With DFT-LDA, we obtain for Ba3Au (R-3m) a lowest optical phonon frequency at Γ (imaginary shown as negative) of 23.00 cm-1.
With SevenNet-l3i5 (machine-learned potential), we obtain for AlGa$_4$P$_4$Sb (Cm) a lowest optical phonon frequency at Γ (imaginary shown as negative) of 67.46 cm-1.
Calculations on PdPt$_3$V$_2$ (Cmmm) with DFT (PBEsol) yield a lowest optical phonon frequency at Γ (imaginary shown as negative) of 96.93 cm-1.
Calculations on VTiHf$_2$N$_4$ (R$\bar{3}$m) with DFT (r2SCAN) yield a lowest optical phonon frequency at Γ (imaginary shown as negative) of 88.79 cm-1.
With DFT (PBEsol), we obtain for ordered CdS$_{0.8}$Se$_{0.2}$ (I$\bar{4}$) a lowest optical phonon frequency at Γ (imaginary shown as negative) of 52.90 cm-1.
Calculations on Zn$_5$S$_2$SeTe$_2$ (R3m) with PET-OMAD-S+D3(BJ) (machine-learned potential) yield a lowest optical phonon frequency at Γ (imaginary shown as negative) of 31.09 cm-1.
Calculations on Mn5Co (Cmmm) with DFT (PBEsol) (remark: doubtful) yield a lowest optical phonon frequency at Γ (imaginary shown as negative) of 164.5 cm-1.
With MACE-MPA-0 (machine-learned potential), we obtain for RhMg$_2$Si (P6$_3$/mmc) a lowest optical phonon frequency at Γ (imaginary shown as negative) of 107.8 cm-1.
Calculations on AgAuHf (P4/mmm) with DFT (PBEsol) yield a lowest optical phonon frequency at Γ (imaginary shown as negative) of 61.62 cm-1.
Calculations on Sn$_3$As$_2$S$_6$ (P$\bar{3}$) with MACE-MPA-0 (machine-learned potential) yield a lowest optical phonon frequency at Γ (imaginary shown as negative) of 37.54 cm-1.
With PET-OMat-S (machine-learned potential), we obtain for Ga$_4$Fe$_4$Y$_3$ (I$\bar{4}$3m) a lowest optical phonon frequency at Γ (imaginary shown as negative) of 69.83 cm-1.
Calculations on Ga$_2$In$_2$STe$_3$ (R3m) with SevenNet-l3i5 (machine-learned potential) yield a lowest optical phonon frequency at Γ (imaginary shown as negative) of 39.31 cm-1.
Calculations on NiPdPt$_3$Fe$_5$ (P4mm) with EAM (force field) yield a lowest optical phonon frequency at Γ (imaginary shown as negative) of 44.96 cm-1.
Calculations on Ir$_5$Cr (P4/mmm) with DFT (PBEsol) yield a lowest optical phonon frequency at Γ (imaginary shown as negative) of 83.71 cm-1.
Calculations on PbLiRbCl$_6$ (P312) with PET-MAD-S 1.6 (machine-learned potential) yield a lowest optical phonon frequency at Γ (imaginary shown as negative) of 53.94 cm-1.
With DFT (PBEsol), we obtain for Zn$_8$Pt$_2$Mn (Immm) (remark: not the ground state) a lowest optical phonon frequency at Γ (imaginary shown as negative) of 29.02 cm-1.